- ZrNH (F-43m), non-spin-polarized: r²SCAN+rVV10 ΔE_f -1.3 eV/atom